crystal  symmetry  case  theory  remark  result
monoclinic Ca₂ZnF₆  P2₁/c  n-type conduction  r2SCAN with spin–orbit coupling  -  Seebeck coefficient at 300 K (doping 1e+18 per cm³) -424 μV/K; Seebeck coefficient at 300 K (doping 1e+19 per cm³) -232 μV/K; Seebeck coefficient at 300 K (doping 1e+20 per cm³) -79 μV/K
NaSr3NbO6  R-3c  holes  r2SCAN with spin–orbit coupling  -  Seebeck coefficient at 300 K (doping 1e+18 per cm³) 737 μV/K; Seebeck coefficient at 300 K (doping 1e+19 per cm³) 539 μV/K; Seebeck coefficient at 300 K (doping 1e+20 per cm³) 342 μV/K; Seebeck coefficient at 300 K (doping 1e+21 per cm³) 151 μV/K
triclinic La₂Mo₂O₉  P1  n-type conduction  HSE06 with spin–orbit coupling  The electrons are so heavy that they may hop rather than move in bands, which the calculation assumes  Seebeck coefficient at 300 K (doping 1e+18 per cm³) -694 μV/K; Seebeck coefficient at 300 K (doping 1e+19 per cm³) -496 μV/K; Seebeck coefficient at 300 K (doping 1e+20 per cm³) -298 μV/K; Seebeck coefficient at 300 K (doping 1e+21 per cm³) -102 μV/K
Bi2TiO5  Cmc21  holes  r2SCAN with spin–orbit coupling  -  Seebeck coefficient at 300 K (doping 1e+18 per cm³) 620 μV/K; Seebeck coefficient at 300 K (doping 1e+19 per cm³) 423 μV/K; Seebeck coefficient at 300 K (doping 1e+20 per cm³) 237 μV/K; Seebeck coefficient at 300 K (doping 1e+21 per cm³) 106 μV/K
AlTaO4  C2/m  electrons  r2SCAN with spin–orbit coupling  -  Seebeck coefficient at 300 K (doping 1e+18 per cm³) -623 μV/K; Seebeck coefficient at 300 K (doping 1e+19 per cm³) -426 μV/K; Seebeck coefficient at 300 K (doping 1e+20 per cm³) -233 μV/K; Seebeck coefficient at 300 K (doping 1e+21 per cm³) -68 μV/K
orthorhombic YAl₂N₃  Cmc2₁  n-type conduction  r2SCAN with spin–orbit coupling  -  Seebeck coefficient at 300 K (doping 1e+18 per cm³) -445 μV/K; Seebeck coefficient at 300 K (doping 1e+19 per cm³) -251 μV/K; Seebeck coefficient at 300 K (doping 1e+20 per cm³) -92 μV/K; Seebeck coefficient at 300 K (doping 1e+21 per cm³) -26 μV/K
monoclinic Tl₂C₂O₄  P2₁/c  holes in the valence band  r2SCAN with spin–orbit coupling  -  Seebeck coefficient at 300 K (doping 1e+18 per cm³) 660 μV/K; Seebeck coefficient at 300 K (doping 1e+19 per cm³) 462 μV/K; Seebeck coefficient at 300 K (doping 1e+20 per cm³) 274 μV/K; Seebeck coefficient at 300 K (doping 1e+21 per cm³) 122 μV/K
BaNiO3-type BaTiS₃  -  n-type conduction  HSE06 with spin–orbit coupling  -  Seebeck coefficient at 300 K (doping 1e+18 per cm³) -252 μV/K; Seebeck coefficient at 300 K (doping 1e+19 per cm³) -124 μV/K; Seebeck coefficient at 300 K (doping 1e+20 per cm³) -51 μV/K
Na2CS3  C2/c  electrons  HSE06 with spin–orbit coupling  -  Seebeck coefficient at 300 K (doping 1e+18 per cm³) -551 μV/K; Seebeck coefficient at 300 K (doping 1e+19 per cm³) -354 μV/K; Seebeck coefficient at 300 K (doping 1e+20 per cm³) -170 μV/K; Seebeck coefficient at 300 K (doping 1e+21 per cm³) -43 μV/K
cubic Th₃P₄  I4̄3d  holes in the valence band  HSE06 with spin–orbit coupling  -  Seebeck coefficient at 300 K (doping 1e+18 per cm³) 569 μV/K; Seebeck coefficient at 300 K (doping 1e+19 per cm³) 372 μV/K; Seebeck coefficient at 300 K (doping 1e+20 per cm³) 191 μV/K; Seebeck coefficient at 300 K (doping 1e+21 per cm³) 69 μV/K
KAu(SO4)2  C2/c  holes  HSE06 with spin–orbit coupling  The holes are so heavy that they may hop rather than move in bands, which the calculation assumes  Seebeck coefficient at 300 K (doping 1e+18 per cm³) 730 μV/K; Seebeck coefficient at 300 K (doping 1e+19 per cm³) 531 μV/K; Seebeck coefficient at 300 K (doping 1e+20 per cm³) 334 μV/K; Seebeck coefficient at 300 K (doping 1e+21 per cm³) 144 μV/K
triclinic ordered Hf₀.₅Ti₀.₅O₂  P1  holes in the valence band  HSE06 with spin–orbit coupling  -  Seebeck coefficient at 300 K (doping 1e+18 per cm³) 695 μV/K; Seebeck coefficient at 300 K (doping 1e+19 per cm³) 497 μV/K; Seebeck coefficient at 300 K (doping 1e+20 per cm³) 302 μV/K; Seebeck coefficient at 300 K (doping 1e+21 per cm³) 130 μV/K